Simulation summary

r²SCAN+rVV10 predicts that a free-standing HfO2 slab (parent phase: polar orthorhombic Pca21, orientation: (011), cation layers: 8) (Ps along c, 1 × (Cl⁻ on the + face, H⁺ on the − face) adsorbed per cell of area 37 Å²) (remark: not checked against measurements) has a surface formation energy (mean of both faces, relative to the crystal and free HCl at 0 K) of 1.39 J m⁻², a total energy referenced to the bulk monoclinic (P21/c) crystal and isolated HCl molecules at T = 0 K of 446.4 meV per cation and a polymorph energy of the bulk from which the slab was cut, measured from the monoclinic (P21/c) bulk of 44.8 meV per cation.

HSE06 on r²SCAN+rVV10 geometries gives an unsupported (110) nanosheet comprising 6 cationic layers of t-ZrO2 (P42/nmc) (indexed with a = 3.6 Å, b = 3.6 Å, c = 5.2 Å, coverage of 3 H2O per 26 Å² on each surface) (remark: the same calculation in r2SCAN+rVV10 missed its lab check) a surface formation energy (mean of both faces, relative to the crystal and free H2O at 0 K) of -0.37 J m⁻² and an E_ads per H2O on the clean slab (negative if exothermic) of -1.188 eV.